We ran GGA-PBEsol on ScGaSi2O7 (C2) (remark: doubtful: the cell and its end members may not have kept one structure) and found that its energy of mixing from Sc2Si2O7 and Ga2Si2O7 in the C2/m structure is 5.253 meV/atom.